First-principles data

At the r2SCAN+D3(BJ) level, a Ca$_{4}$In$_{2}$O(110) slab (space group I4$_{1}$/amd, no. 141) (t$_{film}$ = 8.6 Å) shows a work function of 2.82 eV.
At the HSE06 hybrid DFT level, the (101) surface of Au8Al (space group I4/mmm) (10.8 Å film) shows a work function of 4.97 eV.